Simulation summary

| Formula | Symmetry | System | Theory | Result | experiment |
|---|---|---|---|---|---|
| NpB2 | P6/mmm, No. 191 | - | PBEsol | bulk modulus 200 GPa | - |
| Ca2SrCuO4 | Cmmm, No. 65 | - | PBEsol | atomic volume 14.2 A^3/atom | - |
| ordered RuPSe0.5S0.5 | P-1, No. 2 | P-1 site ordering, fraction of unlike pairs = 64% | r2SCAN | ΔH_f -0.60 eV/atom | - |
| GeS | F-43m, No. 216 | - | LDA | ΔH_f 0.03 eV/atom | GeS (Pnma): formation enthalpy -69 kJ/mol (298 K) |